Computed values

VCu3 [Fm-3m] was studied in DFT-HSE06, where its bulk modulus equals 158 GPa. FeCoNi3 [R3m] was studied in PET-OMat-S (machine-learned potential), where its bulk modulus equals 173 GPa. Within PET-MAD-S 1.6 (machine-learned potential), Tl3GaAlSb5 [Imm2] is found to have a bulk modulus of 44 GPa. InAlPSb [P3m1] was studied in DFT-r2SCAN, where its bulk modulus equals 61 GPa. Within SevenNet-0 (machine-learned potential), HfWO5 [C2/m] (Cm order with 86% unlike pairs) is found to have a bulk modulus of 188 GPa. Within DFT-PBEsol, LuSc2ZnN [P4/mmm] is found to have a bulk modulus of 108 GPa. Within DFT-PBEsol, Ta2Co3NiSi4 [P-4m2] is found to have a bulk modulus of 227 GPa. Within SevenNet-0 (machine-learned potential), Mg2ScCrO6 [C2/m] is found to have a bulk modulus of 150 GPa. HfCo4Al5 [P4/mmm] was studied in MACE-MPA-0 (machine-learned potential), where its bulk modulus equals 173 GPa. WPd3Rh5 [Imm2] was studied in SevenNet-l3i5 (machine-learned potential), where its bulk modulus equals 239 GPa. Within DFT-r2SCAN, Sr2UNiO6 [Fm-3m] (remark: doubtful) is found to have a bulk modulus of 135 GPa. MgGeO3 [Pnma] (on the lattice of MgSiO3) was studied in MACE-MPA-0 (machine-learned potential), where its bulk modulus equals 313 GPa. In experiments on unstrained MgGeO3 (perovskite, Pnma), the bulk modulus is 229 GPa. Within SevenNet-l3i5 (machine-learned potential), Cs3SO4H [P-43m] is found to have a bulk modulus of 23 GPa. W3Mo5 [Imm2] was studied in PET-OMAD-S (machine-learned potential), where its bulk modulus equals 274 GPa. Within PET-OMat-S (machine-learned potential), Ti5Ta [Amm2] is found to have a bulk modulus of 116 GPa. Within DFT-PBEsol, CaPt2ZnGa [P4/nmm] is found to have a bulk modulus of 118 GPa. Al8P5As3 [Amm2] (on the lattice of Al8P5Sb3) was studied in DFT-PBEsol, where its bulk modulus equals 54 GPa. Fe3MnNi12 [P4/mmm] was studied in DFT-PBEsol, where its bulk modulus equals 221 GPa. Within DFT-HSE06, Sc2Co3Al [P63/mmc] (remark: doubtful: a missing or small moment may come from starting with too little spin, or none) is found to have a bulk modulus of 143 GPa. NaBiTi2O6 [P4mm] was studied in HISS, where its bulk modulus equals 72 GPa. Within MACE-MPA-0 (machine-learned potential), Ca2MnBiO6 [C2/m] is found to have a bulk modulus of 112 GPa. Within DFT-HSE06, BaRhO6Br [P312] is found to have a bulk modulus of 110 GPa. Within PET-OMat-S (machine-learned potential), CsGeS3 [P-1] is found to have a bulk modulus of 17 GPa. Within DFT (LDA), CrPt4Ni3 [I4/mmm] is found to have a bulk modulus of 275 GPa.